Compound; Case; Method; Remark; Result
bare Ru(0001) surface; "surface Ru atom (bonded to 9 Ru, and to N of the adsorbate; 0.4 Å above the adsorbate-free surface's top heavy atom) beside reacted NF3 (split into N (on Ru) and 3 × F (on Ru)), at a coverage of 0.99/nm²"; RPBE ΔSCF on r2SCAN+rVV10 geometries; "its lab check passed, but had no case like this; other products may be lower"; "core-level Ru 3d5/2 binding energy (from the Fermi level, calibrated to one measured line) 280.91 eV; core-level Ru 3d5/2 binding-energy shift (relative to the substrate's own line) 0.91 eV"
excess Y atom in non-crystalline Si4O5N2; q = +3, midgap Fermi level, mean over the most stable site in each supercell; DD-PBE0 on r2SCAN geometries; "not checked against measurements; a learned potential made the glass"; solution energy (against a free Y atom) -3.85 eV
the aqueous half-reaction [RuO(OH)4] + H2O + 2 H⁺ + 2 e⁻ ⇌ [Ru(OH)4(H2O)2]; -; ωB97M-V/SMD//B3LYP-D4 with no outer waters; "this method missed its lab check; the method's mean absolute error on like measurements is 0.49 V"; standard reduction potential vs SHE 1.10 V
amorphous InGaO_x (In/Ga = 1/5); O atom (bonded to 3 Ga at 1.89 to 2.02 Å), defect-free, melt-quenched sample 2; r2SCAN with semicore states; "such values missed their lab check; a learned potential made the glass"; quadrupole coupling C_Q of ¹⁷O 6.22 MHz